Calculated properties

At the LAK on r²SCAN geometries level, a Zn atom (neighbours O at 1.91, 1.96, 1.99 and 2.03 Å; nearest metal Zn at 2.94 Å; 4.34 Å from the defect) at an O vacancy (charge +1; the missing O was bonded to 1 Ga and 3 Zn; nearest metals Ga at 2.0 Å, Zn at 2.2 Å, Zn at 2.3 Å, Zn at 2.7 Å and Zn at 3.3 Å) in amorphous gallium-zinc oxide (1:2 Ga:Zn) (remark: a learned potential made the glass; this form is never the stable one in HSE06) shows a spin-up minus spin-down s-electron count in the atomic PAW sphere of 0.002 electrons, a p-projected spin density integrated over the atomic PAW sphere of 0.002 electrons and a local d spin magnetization in the PAW sphere of 0.002 electrons.
At the PBE0-D3(BJ)//ωB97X-D3(BJ) level, the gas-phase dissociative ionization e⁻ + IrCp(C2Me2) → Ir(C2Me2) + Cp⁺ + 2 e⁻ (C2Me2: 2-butyne) (remark: not checked against measurements) shows a 0 K thermochemical threshold energy of 13.11 eV.